Relaxed structures from a DFT study of these cases:
- an O vacancy with added H near the interface of amorphous Al2O3 on bixbyite In2O3(001)
- an O vacancy near the interface of amorphous Al2O3 on bixbyite In2O3(001)

They can include metastable forms and reference structures, such as a clean host or a free molecule. Learned potentials proposed many of the starting structures, and made any amorphous part.

A periodic cell (Al44HIn48O137, charge +3), relaxed in HSE06:
230
Lattice="10.1571 0 0 0 10.1571 0 0 0 26.5713" pbc="T T T"
O 8.81 6.313 0.046
O 9.413 3.258 0.09
O 6.595 4.152 0.074
O 1.912 4.497 0.143
O 4.066 9.284 0.211
In 2.605 7.745 1.008
In 5.216 0.53 1.22
In 7.799 2.657 1.242
In 2.766 2.942 1.219
In 0.096 4.899 1.169
In 7.563 7.718 1.224
In 0.031 9.666 1.191
In 5.346 5.48 1.323
O 9.281 1.176 2.088
O 4.245 4.037 2.224
O 1.182 6.44 2.166
O 6.279 9.094 2.163
O 1.702 9.204 2.346
O 3.577 1.349 2.38
O 3.972 6.781 2.356
O 6.424 1.711 2.627
O 1.362 3.669 2.647
O 8.72 4.095 2.56
O 6.775 6.324 2.576
O 9.012 8.585 2.562
In 7.766 0.121 3.398
In 2.652 5.268 3.397
In 9.98 2.684 3.737
In 0.463 7.725 3.742
In 5.506 7.768 3.744
In 4.914 2.691 3.795
In 2.644 0.175 3.977
In 7.79 5.218 4.142
O 3.966 8.743 4.742
O 1.357 1.717 4.822
O 6.439 3.678 4.849
O 8.742 1.284 4.861
O 3.659 4.133 4.899
O 1.717 6.366 4.917
O 9.093 6.792 4.853
O 6.762 9.185 4.888
O 4.085 1.329 5.203
O 1.244 9.129 5.174
O 9.22 4.03 5.302
O 6.315 6.441 5.264
In 0.158 0.504 6.249
In 5.214 9.989 6.242
In 2.69 2.709 6.257
In 7.78 2.705 6.278
In 5.227 4.907 6.289
In 0.15 5.582 6.301
In 2.67 7.801 6.256
In 7.75 7.782 6.271
O 6.33 1.378 7.177
O 1.292 4.055 7.233
O 4.097 6.455 7.208
O 9.191 9.127 7.176
O 3.647 9.229 7.542
O 1.73 1.285 7.577
O 9.134 1.733 7.644
O 6.811 4.143 7.579
O 8.739 6.375 7.587
O 6.408 8.775 7.637
O 4.039 3.668 7.667
O 1.344 6.83 7.663
In 7.763 0.178 8.42
In 2.7 5.259 8.468
In 0.516 2.715 8.793
In 5.59 2.728 8.806
In 4.879 7.807 8.778
In 9.969 7.806 8.794
In 2.697 0.191 9.129
In 7.79 5.264 9.132
O 6.44 6.844 9.844
O 6.82 1.316 9.93
O 4.037 1.761 9.949
O 9.147 3.693 9.881
O 1.356 8.784 9.896
O 8.749 9.234 9.935
O 1.738 4.144 10.01
O 3.664 6.399 9.979
O 6.388 4.085 10.326
O 9.227 6.455 10.349
O 4.108 9.176 10.312
O 1.284 1.392 10.36
In 5.231 0.552 11.317
In 7.831 2.741 11.287
In 0.188 4.916 11.33
In 5.287 5.637 11.304
In 2.708 7.844 11.311
In 7.753 7.813 11.286
In 0.145 10.026 11.304
In 2.709 2.713 11.374
O 4.166 4.076 12.232
O 6.32 9.164 12.219
O 9.222 1.403 12.38
O 1.289 6.455 12.37
O 6.464 1.829 12.605
O 6.844 6.383 12.608
O 9.119 8.803 12.634
O 8.825 4.142 12.657
O 4.063 6.913 12.696
O 1.706 9.225 12.658
O 1.439 3.693 12.816
O 3.662 1.352 12.859
In 7.711 0.169 13.417
In 2.805 5.316 13.441
In 4.992 2.78 13.813
In 0.414 7.782 13.773
In 10.045 2.749 13.925
In 5.557 7.794 13.908
In 7.943 5.334 14.162
In 2.592 0.092 14.264
O 4.13 4.473 14.919
O 8.983 6.994 14.881
O 7.005 9.01 14.861
O 6.77 3.625 15.02
O 4.205 9.119 14.988
O 1.104 1.415 15.094
O 8.72 1.147 15.198
O 5.858 1.339 15.18
O 2.149 6.248 15.28
O 6.252 6.268 15.275
O 9.399 4.143 15.388
O 1.153 8.892 15.44
Al 7.324 2.078 15.77
Al 7.976 8.053 15.898
Al 4.82 0.246 16.03
Al -0.001 0.17 16.077
Al 5.877 4.76 16.077
O 3.392 1.238 16.288
Al 3.126 4.991 16.345
O 1.7 3.893 16.472
Al 1.722 7.355 16.632
Al 1.94 2.094 16.744
Al 0.128 4.779 16.748
O 9.136 9.035 16.882
O 4.657 4.122 17.227
O 7.406 4.887 17.327
O 0.207 6.502 17.256
O 7.024 7.681 17.357
O 0.648 1.067 17.526
O 5.669 10.075 17.516
O 7.39 2.117 17.554
O 3.091 6.278 17.612
O 1.43 8.538 18.001
Al 7.379 6.302 18.323
Al 9.826 8.07 18.28
Al 7.997 3.577 18.372
O 9.793 3.97 18.377
Al 5.888 8.538 18.413
O 2.453 2.77 18.556
Al 4.159 3.235 18.625
Al 6.613 0.907 18.681
O 4.251 8.247 18.935
Al 0.756 0.612 19.233
O 5.905 6.408 19.234
Al 2.615 8.697 19.246
Al 3.937 6.423 19.268
O 5.065 1.852 19.446
Al 1.076 3.505 19.436
O 8.705 6.898 19.392
O 9.733 9.433 19.609
O 6.849 9.462 19.556
O 2.461 0.213 19.748
O 6.923 3.898 19.743
O 4.173 4.561 19.808
O 7.782 1.451 20.08
O 2.322 7.192 20.111
O 0.296 2.075 20.165
Al 5.877 5.243 20.643
Al 8.244 9.772 20.644
Al 3.944 0.904 20.731
O 1.793 4.592 20.672
Al 6.427 2.506 20.878
Al 8.455 6.742 21.171
Al 1.558 6.237 21.336
O 4.545 6.42 21.278
Al 9.147 2.171 21.42
Al 3.556 4.038 21.515
O 3.074 2.235 21.636
O 5.553 1.124 21.737
O 5.385 3.873 21.822
O 7.279 5.603 21.793
O 7.813 8.299 21.788
O 3.689 9.48 21.795
O 9.995 6.165 21.881
O 9.137 0.469 22.015
O 7.696 2.866 22.115
Al 3.92 7.732 22.199
O 0.036 3.362 22.429
O 2.348 7.088 22.715
Al 1.67 2.748 22.866
Al 6.844 4.122 23.017
O 1.401 0.964 23.08
O 2.701 4.251 23.096
Al 2.941 0.17 23.168
Al 9.947 4.995 23.244
Al 7.01 8.188 23.39
Al 10.058 0.089 23.458
Al 5.832 1.068 23.454
O 5.141 7.824 23.728
O 0.01 8.563 23.984
O 6.955 9.891 24.024
O 6.141 2.65 24.141
O 4.351 0.484 24.244
O 8.621 4.381 24.306
O 6.176 5.199 24.282
O 2.503 9.11 24.285
O 7.973 7.151 24.435
Al 1.646 7.569 24.353
O 0.883 5.848 24.459
O 1.202 3.081 24.638
O 9.249 1.157 24.73
Al 2.232 4.566 24.942
Al 9.641 2.907 25.008
Al 4.861 6.274 24.952
Al 4.037 8.918 25.093
O 4.046 4.699 25.35
O 3.339 7.158 25.44
Al 9.412 7.719 25.442
Al 7.855 0.304 25.455
Al 5.388 3.521 25.453
Al 7.518 5.619 25.456
H 4.082 1.583 25.618
O 4.302 2.242 26.313
O 6.043 6.71 26.307
O 0.863 8.088 26.316
O 8.55 9.084 26.334
O 6.879 1.157 26.563

A periodic cell (Al44HIn48O137, charge +3), relaxed in HSE06:
230
Lattice="10.1571 0 0 0 10.1571 0 0 0 26.5713" pbc="T T T"
O 4.351 2.085 0.021
O 9.524 3.141 0.01
O 6.672 4.094 0.062
O 8.803 6.268 0.062
O 4.159 9.016 0.146
O 1.948 4.632 0.213
H 9.952 2.426 0.52
In 2.596 7.736 1.062
In 5.138 0.498 1.183
In 2.867 2.963 1.181
In 0.13 4.987 1.183
In 7.564 7.726 1.177
In 0.065 9.63 1.158
In 7.733 2.653 1.271
In 5.345 5.436 1.284
O 9.434 1.276 1.893
O 6.26 9.088 2.127
O 1.173 6.462 2.238
O 4.276 4.052 2.302
O 3.973 6.757 2.347
O 1.711 9.197 2.385
O 3.602 1.311 2.493
O 8.757 4.085 2.482
O 6.784 6.317 2.536
O 6.45 1.664 2.636
O 1.395 3.647 2.599
O 8.996 8.643 2.562
In 7.735 0.087 3.388
In 2.667 5.247 3.417
In 10.028 2.67 3.7
In 5.501 7.744 3.719
In 4.905 2.638 3.812
In 0.458 7.752 3.773
In 2.658 0.161 4.015
In 7.79 5.208 4.101
O 8.765 1.267 4.779
O 1.361 1.714 4.841
O 6.451 3.657 4.818
O 9.086 6.783 4.836
O 3.974 8.712 4.754
O 3.658 4.109 4.928
O 1.72 6.352 4.932
O 6.751 9.157 4.881
O 9.229 4.019 5.246
O 6.315 6.416 5.239
O 1.253 9.121 5.207
O 4.088 1.313 5.27
In 0.16 0.499 6.245
In 7.785 2.694 6.24
In 2.694 2.696 6.282
In 5.229 4.891 6.28
In 0.151 5.565 6.289
In 2.679 7.777 6.268
In 7.742 7.76 6.262
In 5.217 9.962 6.252
O 6.352 1.362 7.162
O 1.283 4.044 7.237
O 4.107 6.438 7.214
O 9.184 9.119 7.162
O 1.723 1.274 7.591
O 9.134 1.733 7.609
O 6.82 4.128 7.558
O 8.74 6.36 7.571
O 6.411 8.756 7.636
O 3.647 9.21 7.554
O 4.043 3.663 7.684
O 1.342 6.815 7.669
In 7.765 0.171 8.409
In 2.701 5.25 8.473
In 0.51 2.706 8.792
In 5.598 2.716 8.797
In 4.877 7.797 8.783
In 9.968 7.799 8.786
In 2.696 0.182 9.134
In 7.786 5.255 9.12
O 6.441 6.836 9.839
O 6.823 1.309 9.923
O 4.037 1.755 9.948
O 9.142 3.684 9.875
O 1.351 8.778 9.895
O 8.749 9.229 9.925
O 1.732 4.138 10.01
O 3.66 6.394 9.984
O 6.386 4.081 10.316
O 9.221 6.448 10.336
O 4.106 9.171 10.318
O 1.278 1.387 10.363
In 5.227 0.55 11.314
In 7.826 2.74 11.284
In 0.181 4.914 11.325
In 5.286 5.634 11.302
In 2.702 7.843 11.312
In 7.751 7.81 11.279
In 0.141 10.022 11.303
In 2.704 2.709 11.372
O 4.161 4.076 12.228
O 6.318 9.164 12.212
O 9.218 1.404 12.379
O 1.277 6.457 12.361
O 6.457 1.829 12.601
O 6.84 6.386 12.602
O 9.115 8.799 12.629
O 8.815 4.146 12.654
O 4.057 6.914 12.695
O 1.7 9.225 12.66
O 1.431 3.693 12.813
O 3.652 1.356 12.86
In 7.71 0.173 13.409
In 2.794 5.319 13.429
In 4.984 2.784 13.807
In 0.409 7.78 13.776
In 10.033 2.76 13.927
In 5.544 7.806 13.905
In 7.933 5.345 14.162
In 2.576 0.103 14.265
O 4.118 4.482 14.912
O 8.968 7.009 14.886
O 6.991 9.028 14.852
O 6.759 3.635 15.018
O 4.191 9.132 14.993
O 1.09 1.433 15.104
O 8.707 1.163 15.198
O 5.838 1.355 15.184
O 2.117 6.263 15.257
O 6.234 6.275 15.262
O 9.393 4.166 15.385
O 1.138 8.913 15.434
Al 7.308 2.087 15.772
Al 7.961 8.077 15.894
Al 4.799 0.264 16.036
Al 10.143 0.194 16.085
Al 5.856 4.77 16.067
O 3.371 1.25 16.297
Al 3.114 5.011 16.327
O 1.692 3.915 16.478
Al 1.724 7.384 16.619
Al 0.122 4.807 16.742
Al 1.925 2.115 16.751
O 9.119 9.057 16.881
O 4.639 4.141 17.228
O 7.388 4.912 17.317
O 0.216 6.528 17.255
O 6.983 7.709 17.337
O 0.623 1.102 17.543
O 5.652 10.107 17.522
O 7.382 2.136 17.558
O 3.106 6.322 17.561
O 1.425 8.583 17.98
Al 7.347 6.333 18.302
Al 9.826 8.099 18.269
Al 7.983 3.606 18.364
O 9.782 3.996 18.374
Al 5.87 8.57 18.414
O 2.436 2.792 18.567
Al 4.142 3.266 18.635
Al 6.6 0.932 18.689
O 4.234 8.284 18.941
O 5.881 6.441 19.23
Al 3.916 6.456 19.231
Al 2.596 8.731 19.242
Al 0.736 0.655 19.256
Al 1.059 3.529 19.436
O 8.682 6.94 19.353
O 5.045 1.885 19.456
O 6.85 9.483 19.551
O 9.73 9.461 19.613
O 6.899 3.92 19.727
O 2.434 0.244 19.775
O 4.138 4.611 19.805
O 2.287 7.167 20.011
O 7.776 1.469 20.096
O 0.279 2.127 20.211
Al 5.859 5.281 20.644
Al 8.24 9.801 20.647
O 1.749 4.586 20.704
Al 3.92 0.951 20.77
Al 6.421 2.538 20.864
Al 8.416 6.775 21.122
Al 1.498 6.257 21.253
O 4.528 6.444 21.315
Al 9.148 2.193 21.471
Al 3.542 4.114 21.531
O 5.561 1.154 21.73
O 3.069 2.307 21.679
O 5.37 3.89 21.805
O 7.273 5.627 21.75
O 9.944 6.153 21.809
O 7.812 8.327 21.786
O 3.671 9.505 21.804
O 9.169 0.489 22.024
O 7.69 2.907 22.121
Al 3.894 7.752 22.238
O 2.252 7.151 22.581
O 0.017 3.326 22.68
Al 1.767 2.82 22.997
Al 6.76 4.105 23.039
O 2.747 4.376 23.143
Al 2.964 0.145 23.229
O 1.464 0.999 23.196
Al 9.818 5.127 23.267
Al 5.884 1.09 23.435
Al 7.033 8.171 23.403
Al 10.101 0.113 23.463
O 5.149 7.864 23.776
O 0.108 8.625 24.003
O 6.986 9.89 24.029
O 4.42 0.494 24.193
O 6.15 2.66 24.165
O 6.199 5.315 24.166
Al 1.688 7.524 24.25
O 2.687 8.978 24.311
O 8.598 4.381 24.372
O 8.027 7.137 24.416
O 0.568 6.077 24.491
O 9.292 1.181 24.713
Al 9.742 2.94 24.786
O 1.352 3.183 24.752
Al 4.834 6.112 24.933
Al 2.425 4.735 25.044
Al 4.279 9.048 25.003
O 3.089 6.57 25.086
Al 7.487 5.609 25.428
Al 9.534 7.59 25.381
Al 7.92 0.286 25.452
O 4.225 4.484 25.542
Al 5.404 3.161 25.679
O 6.01 6.658 26.276
O 8.594 9.03 26.292
O 0.907 8.1 26.395
O 6.917 1.169 26.526

A periodic cell (Al44HIn48O137, charge +1), relaxed in HSE06:
230
Lattice="10.1571 0 0 0 10.1571 0 0 0 26.5713" pbc="T T T"
O 7.017 1.136 0.022
O 6.687 4.149 0.055
O 3.672 9.631 0.299
In 0.154 5.048 1.046
In 2.509 7.985 1.022
In 2.904 3.03 1.079
In 5.26 5.547 1.125
In 0.167 0.057 1.224
In 5.209 0.599 1.231
In 7.778 2.745 1.223
In 7.633 7.835 1.184
O 1.175 6.537 2.137
O 6.253 9.163 2.126
O 3.936 6.913 2.236
O 9.155 1.495 2.29
O 4.229 4.178 2.263
O 8.776 4.267 2.395
O 3.583 1.482 2.477
O 1.393 3.78 2.527
O 6.73 6.41 2.463
O 9.052 8.865 2.481
O 1.637 9.288 2.489
O 6.384 1.806 2.627
In 2.641 5.366 3.337
In 7.738 0.251 3.407
In 5.464 7.838 3.644
In 10.004 2.851 3.708
In 0.425 7.881 3.681
In 4.858 2.778 3.777
In 2.637 0.284 4.006
In 7.748 5.319 4.013
O 3.96 8.813 4.737
O 1.325 1.838 4.826
O 6.421 3.769 4.809
O 9.053 6.907 4.778
O 8.711 1.37 4.937
O 3.615 4.235 4.912
O 1.682 6.468 4.87
O 6.729 9.265 4.86
O 9.174 4.152 5.22
O 6.28 6.521 5.196
O 1.225 9.231 5.23
O 4.06 1.42 5.261
In 0.114 0.595 6.244
In 7.747 2.786 6.242
In 5.2 4.991 6.244
In 0.12 5.683 6.23
In 2.638 7.877 6.224
In 7.711 7.858 6.216
In 5.189 10.047 6.222
In 2.657 2.799 6.255
O 6.301 1.441 7.181
O 1.23 4.138 7.21
O 4.064 6.524 7.192
O 9.144 9.197 7.177
O 8.697 6.437 7.545
O 3.617 9.288 7.544
O 1.692 1.367 7.584
O 6.772 4.208 7.553
O 1.304 6.9 7.638
O 6.374 8.825 7.622
O 9.087 1.819 7.666
O 4.005 3.75 7.671
In 7.727 0.24 8.407
In 2.651 5.325 8.441
In 0.476 2.779 8.783
In 5.547 2.776 8.785
In 4.84 7.862 8.76
In 9.918 7.862 8.766
In 2.649 0.234 9.115
In 7.753 5.313 9.102
O 6.392 6.884 9.839
O 6.771 1.355 9.935
O 3.996 1.793 9.932
O 9.098 3.737 9.891
O 1.307 8.822 9.89
O 8.697 9.276 9.935
O 1.692 4.194 9.989
O 3.616 6.451 9.964
O 6.356 4.127 10.304
O 9.178 6.496 10.328
O 4.06 9.214 10.314
O 1.231 1.427 10.358
In 5.182 0.584 11.319
In 7.775 2.77 11.29
In 0.127 4.943 11.322
In 5.234 5.663 11.286
In 7.703 7.844 11.283
In 2.663 7.877 11.308
In 0.096 10.056 11.305
In 2.663 2.74 11.352
O 4.12 4.093 12.174
O 6.27 9.189 12.227
O 9.164 1.421 12.392
O 1.23 6.477 12.366
O 6.41 1.858 12.616
O 6.79 6.407 12.617
O 9.073 8.816 12.635
O 8.763 4.164 12.666
O 4.013 6.922 12.69
O 1.656 9.244 12.652
O 3.603 1.358 12.849
O 1.357 3.699 12.773
In 7.654 0.167 13.434
In 2.737 5.311 13.41
In 4.924 2.778 13.834
In 0.365 7.796 13.787
In 10.002 2.761 13.939
In 5.507 7.767 13.935
In 7.878 5.333 14.175
In 2.537 0.101 14.275
O 3.895 4.31 14.832
O 8.931 6.989 14.889
O 6.974 8.963 14.872
O 4.149 9.106 14.977
O 1.06 1.436 15.123
O 6.735 3.593 15.065
O 8.677 1.119 15.205
O 5.806 1.288 15.171
O 6.136 6.164 15.285
O 2.149 6.267 15.274
O 9.365 4.151 15.403
O 1.092 8.927 15.422
Al 7.266 2.028 15.775
Al 7.975 8.063 15.939
Al 4.767 0.207 16.051
Al 10.131 0.172 16.111
Al 6.011 4.717 16.247
O 3.346 1.212 16.325
Al 3.102 4.933 16.305
O 1.649 3.879 16.482
Al 1.718 7.284 16.676
Al 1.897 2.095 16.782
Al 0.088 4.744 16.798
O 9.118 9.036 16.921
O 4.646 4.064 17.177
O 0.178 6.478 17.262
O 7.47 4.837 17.399
O 7.032 7.593 17.364
O 7.324 2.085 17.537
O 5.64 9.957 17.498
O 0.61 1.072 17.575
O 3.047 6.182 17.614
O 1.447 8.511 17.98
Al 9.842 8.081 18.319
Al 8.035 3.454 18.447
O 9.817 3.936 18.444
Al 7.437 6.266 18.4
Al 5.864 8.425 18.445
O 2.409 2.777 18.574
Al 4.143 3.164 18.602
Al 6.532 0.846 18.678
O 4.207 8.141 18.949
Al 0.759 0.667 19.311
O 4.995 1.75 19.349
Al 3.842 6.321 19.288
O 5.923 6.4 19.259
Al 2.593 8.673 19.283
O 8.756 6.902 19.428
Al 1.122 3.534 19.56
O 6.825 9.396 19.551
O 9.753 9.463 19.616
O 6.93 3.883 19.738
O 2.449 0.196 19.771
O 4.192 4.473 19.769
O 7.735 1.424 19.963
O 2.208 7.13 20.061
O 0.315 2.13 20.3
Al 5.879 5.184 20.628
Al 8.231 9.827 20.608
Al 4.009 0.922 20.74
Al 6.609 2.516 20.921
O 1.858 4.59 20.851
O 4.385 6.211 21.246
Al 8.487 6.73 21.224
Al 1.541 6.275 21.422
O 3.144 2.265 21.594
Al 3.618 4.037 21.61
O 5.672 1.146 21.683
O 3.846 9.367 21.662
Al 9.438 2.2 21.779
O 5.476 3.831 21.83
O 7.223 5.661 21.76
O 7.912 8.339 21.759
O 9.98 6.012 21.904
O 9.111 0.47 22.022
O 7.911 2.987 22.084
Al 4.058 7.641 22.148
O 1.474 0.662 22.744
O 2.373 7.298 22.657
O 0.354 3.155 22.911
Al 2.045 2.425 23.141
Al 6.927 4.184 23.081
Al 2.95 9.936 23.059
Al 7.044 8.267 23.321
Al 10.139 10.046 23.332
Al 5.788 1.128 23.424
O 2.957 4.006 23.416
Al 9.995 4.861 23.36
O 5.321 7.729 23.423
O 4.137 0.813 23.904
O 0.121 8.413 23.901
O 6.896 9.951 24.007
O 6.22 2.663 24.156
O 8.454 4.598 24.203
O 6.03 5.22 24.286
O 1.017 5.713 24.323
O 7.971 7.235 24.389
Al 1.784 7.56 24.43
O 2.6 9.192 24.559
O 9.427 0.86 24.68
Al 5.019 6.581 24.801
O 1.955 1.807 24.995
Al 2.589 4.919 25.014
O 3.288 6.624 25.048
Al 7.903 0.244 25.418
Al 7.486 5.708 25.358
Al 9.481 7.691 25.397
Al 3.292 0.545 25.487
H 8.976 3.541 25.46
Al 5.412 3.35 25.567
Al 0.368 1.787 25.733
O 4.157 4.523 25.986
O 1.013 7.7 26.135
O 9.398 3.096 26.241
O 6.086 6.851 26.238
O 4.342 1.968 26.331
O 8.589 9.012 26.273
O 1.673 4.214 26.424
O 8.825 6.283 26.549

A periodic cell (Al44HIn48O137, charge +1), relaxed in HSE06:
230
Lattice="10.1571 0 0 0 10.1571 0 0 0 26.5713" pbc="T T T"
O 6.643 4.165 0.055
O 3.676 9.601 0.247
H 1.059 1.072 0.377
In 2.917 2.957 1.026
In 0.065 4.862 0.989
In 2.552 7.924 0.985
In 5.246 5.499 1.129
In 5.215 0.557 1.19
In 7.782 2.707 1.172
In 7.584 7.767 1.154
In 0.018 9.973 1.217
O 1.152 6.393 2.04
O 6.239 9.113 2.103
O 9.153 1.321 2.234
O 4.201 4.113 2.248
O 3.917 6.859 2.224
O 3.579 1.405 2.449
O 1.38 3.67 2.418
O 1.589 9.196 2.414
O 8.727 4.167 2.48
O 6.702 6.35 2.473
O 8.99 8.703 2.506
O 6.38 1.761 2.603
In 2.601 5.268 3.288
In 7.698 0.19 3.39
In 0.416 7.75 3.637
In 5.453 7.777 3.637
In 9.967 2.756 3.661
In 4.843 2.71 3.756
In 2.608 0.217 3.956
In 7.725 5.249 4.03
O 3.935 8.755 4.701
O 1.304 1.777 4.783
O 6.387 3.704 4.815
O 1.666 6.391 4.823
O 9.044 6.828 4.783
O 6.704 9.204 4.847
O 8.691 1.314 4.9
O 3.583 4.167 4.884
O 4.034 1.354 5.235
O 9.169 4.071 5.231
O 6.264 6.464 5.199
O 1.203 9.16 5.169
In 0.101 0.532 6.207
In 2.639 2.738 6.228
In 7.737 2.732 6.233
In 5.175 4.927 6.229
In 0.101 5.614 6.221
In 2.62 7.818 6.188
In 7.7 7.8 6.205
In 5.168 9.996 6.205
O 6.288 1.388 7.165
O 1.226 4.083 7.199
O 4.045 6.471 7.168
O 9.134 9.145 7.154
O 6.76 4.159 7.546
O 8.688 6.39 7.541
O 3.598 9.23 7.518
O 1.676 1.306 7.553
O 9.08 1.759 7.642
O 1.291 6.85 7.605
O 6.362 8.777 7.606
O 3.991 3.694 7.651
In 7.715 0.192 8.391
In 2.643 5.277 8.424
In 4.827 7.813 8.74
In 9.914 7.817 8.749
In 0.465 2.728 8.763
In 5.542 2.735 8.772
In 2.645 0.192 9.093
In 7.742 5.271 9.092
O 6.386 6.85 9.828
O 6.768 1.317 9.921
O 3.99 1.754 9.917
O 9.094 3.696 9.873
O 3.608 6.411 9.946
O 1.303 8.779 9.872
O 8.695 9.237 9.916
O 1.685 4.152 9.972
O 1.231 1.387 10.335
O 6.35 4.091 10.296
O 9.174 6.457 10.316
O 4.059 9.178 10.293
In 5.179 0.551 11.306
In 2.661 2.708 11.336
In 7.774 2.739 11.277
In 0.126 4.909 11.306
In 5.234 5.635 11.277
In 2.664 7.845 11.293
In 7.703 7.813 11.27
In 0.096 10.021 11.288
O 4.117 4.066 12.159
O 6.272 9.162 12.217
O 9.168 1.393 12.376
O 1.229 6.449 12.351
O 6.409 1.831 12.605
O 6.793 6.384 12.607
O 9.078 8.787 12.619
O 1.663 9.22 12.642
O 8.762 4.137 12.654
O 4.017 6.9 12.678
O 3.607 1.335 12.838
O 1.357 3.67 12.756
In 7.662 0.148 13.419
In 2.734 5.288 13.393
In 4.927 2.762 13.822
In 0.378 7.778 13.778
In 10.002 2.741 13.93
In 5.512 7.754 13.927
In 7.89 5.323 14.162
In 2.546 0.083 14.266
O 3.891 4.294 14.815
O 8.941 6.983 14.882
O 6.985 8.955 14.861
O 4.163 9.099 14.976
O 1.075 1.427 15.119
O 6.747 3.59 15.056
O 8.689 1.118 15.191
O 5.814 1.286 15.167
O 6.143 6.16 15.275
O 2.151 6.266 15.258
O 9.382 4.151 15.386
O 1.103 8.917 15.417
Al 7.277 2.024 15.765
Al 7.995 8.066 15.931
Al 4.78 0.203 16.052
Al 10.148 0.176 16.11
Al 6.034 4.718 16.241
O 3.359 1.206 16.328
Al 3.113 4.937 16.288
O 1.663 3.881 16.473
Al 1.724 7.293 16.662
Al 1.913 2.096 16.777
Al 0.104 4.752 16.78
O 9.133 9.045 16.918
O 4.66 4.071 17.159
O 0.189 6.485 17.253
O 7.491 4.845 17.388
O 7.055 7.6 17.356
O 7.349 2.092 17.527
O 5.67 9.966 17.495
O 0.622 1.082 17.577
O 3.058 6.19 17.594
O 1.461 8.518 17.977
Al 9.858 8.102 18.323
Al 8.059 3.462 18.436
O 9.835 3.945 18.43
Al 7.463 6.275 18.391
Al 5.895 8.435 18.448
O 2.426 2.788 18.566
Al 4.16 3.174 18.587
Al 6.564 0.856 18.675
O 4.228 8.153 18.925
O 5.943 6.423 19.246
Al 0.781 0.692 19.32
O 5.024 1.767 19.332
Al 3.857 6.337 19.262
Al 2.618 8.695 19.27
O 8.777 6.922 19.425
Al 1.137 3.552 19.545
O 6.859 9.413 19.553
O 9.778 9.487 19.63
O 6.957 3.906 19.725
O 4.213 4.495 19.743
O 2.477 0.221 19.751
O 7.767 1.446 19.962
O 2.237 7.151 20.053
O 0.337 2.158 20.316
Al 5.902 5.207 20.609
Al 8.262 9.86 20.633
Al 4.047 0.941 20.718
O 1.871 4.609 20.829
Al 6.642 2.544 20.916
O 4.399 6.211 21.244
Al 8.505 6.761 21.221
Al 1.559 6.291 21.403
O 3.191 2.296 21.567
Al 3.65 4.081 21.579
O 3.87 9.368 21.619
O 5.71 1.165 21.67
O 7.225 5.707 21.742
Al 9.46 2.233 21.801
O 5.502 3.857 21.81
O 7.936 8.368 21.766
O 10.002 6.044 21.904
O 9.13 0.513 22.079
O 7.934 3.028 22.078
Al 4.077 7.651 22.135
O 1.51 0.676 22.659
O 2.394 7.29 22.657
O 0.377 3.183 22.964
Al 2.977 9.952 23.013
Al 2.093 2.436 23.088
Al 6.936 4.236 23.069
Al 7.074 8.328 23.329
Al 5.838 1.153 23.415
O 2.975 4.053 23.364
Al 9.987 4.907 23.373
O 5.338 7.783 23.421
Al 0.043 10.146 23.408
O 4.205 0.764 23.874
O 0.108 8.475 23.916
O 6.994 10.015 24.004
O 6.218 2.702 24.141
O 8.418 4.717 24.114
O 5.981 5.242 24.309
O 1.01 5.763 24.362
Al 1.782 7.588 24.42
O 7.94 7.319 24.459
O 2.607 9.199 24.503
O 9.562 1.01 24.789
Al 5.03 6.655 24.805
O 2.021 1.782 24.857
Al 2.593 4.901 24.962
O 3.289 6.628 25.078
Al 8.002 0.357 25.405
Al 3.309 0.537 25.434
Al 7.494 5.691 25.356
Al 9.483 7.726 25.403
Al 5.39 3.382 25.542
Al 0.487 2.317 25.624
O 4.07 4.479 26.034
O 1.01 7.816 26.146
O 1.578 3.901 26.168
O 4.349 1.942 26.297
O 6.063 6.868 26.268
O 8.704 9.12 26.335
O 9.41 3.15 26.527
O 6.995 1.116 26.567
O 8.815 6.314 26.55
